Simulation summary

Calculations on CaClI [C2/m] (+3% uniaxial strain along [001]) with G0W0+BSE (remark: doubtful: the step to a band edge, which was taken from another method's bands, may not hold here) yield a lowest dipole-allowed exciton energy of 5.583 eV.

In the lab, Ta2O5 (phase not stated) shows a refractive index of 2.27 (at 488 nm). With HSE06+BSE, we obtain for B-Ta$_2$O$_5$ [C2/c] a lowest dipole-allowed exciton energy of 4.411 eV and a RI at 589 nm (incl. excitons) of 2.408.

Calculations on 3R-CuAlO$_2$ (+2% biaxial strain in the (10-10) plane) with HSE06+BSE yield a lowest dipole-allowed exciton energy of 3.543 eV and a RI at 589 nm (incl. excitons) of 2.466.

With HSE06+BSE, we obtain for zinc-blende BeS [F$\bar{4}$3m] a lowest dipole-allowed exciton energy of 6.361 eV and a RI at 589 nm (incl. excitons) of 2.501.